DFT results

Sn2RbCsI6 [P4/mmm, No. 123] by PET-OMat-S (machine-learned potential) -> formation energy from the elements -1.0 eV/atom
Cr3VSi4 [R3, No. 146], +2.4% biaxial strain in the (0001) plane by PET-OMat-S (machine-learned potential) -> volume 13 A^3/atom
TaC [P63mc] by WC (remark: doubtful: it includes the strain energy of another functional's geometry) -> formation energy from the elements -0.1 eV/atom; vs experiment: TaC (Fm-3m): formation enthalpy -34.6 kcal/mol (298 K)
δ-gallium(II) selenide [P63mc, No. 186], +2.4% biaxial strain in the (0001) plane by CHGNet 0.3.0+D3(BJ) (machine-learned potential) -> strain energy 6.782 meV/atom, mean in-plane stress (negative in compression) 1.670 GPa
Ge3Si [P-4m2, No. 115], -1.5% uniaxial strain along [100] by Tersoff (force field) -> strain energy 2.237 meV/atom, uniaxial normal stress (compression negative) -2.164 GPa
tetragonal PbTiO3 [P4mm], +2% biaxial strain in the (001) plane by GW (G0W0 from PBE) -> calculated minimum vertical band gap 3.521 eV
GaCuAsCl [I212121, No. 24] by DFT (PBE) -> volume 23 A^3/atom
KRbCd2F6 [Fm-3m] by DFT (PBEsol) -> volume 17 A^3/atom